Simulation summary

M'-YTaO₄ (#13), neutral Ta interstitial, pure-element reservoirs, 24-atom supercell by DFT (PBEsol) -> formation energy 4.37 eV
MoTe₄Br (#2), 2D sheet, 1L by rVV10 -> conduction-band effective mass 0.39 m_0
SbAsS3 (Pmn21) by DFT-LDA -> harmonic mean of the directional hole effective masses 1.144 m_0
half-Heusler ZrCoBi by PBE0 -> calculated maximum gap around the Fermi energy 1.916 eV, calculated gap between the highest occupied and lowest unoccupied levels 1.916 eV
ordered Sn₀.₂₅Si₀.₇₅ (#115) by DFT (PBE) -> crystallographic density D_x 3.530 g/cm^3, average distance from each atom to its closest neighbor 2.454 Å, mean separation ⟨d⟩ between silicon and its 4 closest neighbors 2.468 Å, mean separation ⟨d⟩ between tin and its 4 closest neighbors 2.582 Å
ScNbP₂Br₂ (#6) by HSE03 -> calculated smallest direct gap 1.306 eV
PbSnSe2 (R-3m), (11-20) surface, 4.3 Å film by optB88-vdW -> ionisation energy 4.84 eV
ordered Sn₀.₂Si₀.₈C (#156), Ge substituting for Si (site 4 of 4), on 1 of 16 sublattice sites by r2SCAN meta-GGA -> a-axis lattice constant 3.183 Å, unit-cell parameter c 13.10 Å, mean dopant–neighbour distance over the 4 closest atoms 1.988 Å, volumetric strain based on volume per atom 0.707 %
Ta2O5 (Cmmm), neutral Ta vacancy, 28-atom cell by DFT (PBEsol) (remark: doubtful: the moment doesn't fit the electron count, so bands are partly filled on this k-mesh) -> total magnetization of the cell 1.688 Bohr magnetons, highest spin magnetic moment among all atomic sites 0.562 Bohr magnetons
(100)-oriented RbTlO surface (#129), 10.2 Å thin film by DFT (PBEsol) -> surface energy σ 0.12 J m⁻²
ordered Rb₀.₅Na₀.₅HO (#6) by HSE06@PBE -> calculated maximum gap around the Fermi energy 4.237 eV, calculated gap between the highest occupied and lowest unoccupied levels 4.237 eV
(001)-oriented scheelite HfGeO₄ surface, 5.3 Å thin film by DFT (PBEsol) -> ionisation energy 7.41 eV
Ba3AlAs3 (Cmce), neutral Li interstitial, 28-atom cell by DFT (PBE) -> calculated maximum gap around the Fermi energy 0.707 eV, calculated gap between the highest occupied and lowest unoccupied levels 0.000 eV
ordered Ta₀.₅Nb₀.₅N (#150) by DFT (PBE) -> calculated bandgap 0.00 eV
(001)-oriented CoPdGe₂ surface (#4), 9.7 Å thin film by DFT (PBEsol) -> work function 4.54 eV
ordered InAl₀.₅Ga₀.₅S₃ (#146) by DFT-LDA -> calculated bandgap 0.86 eV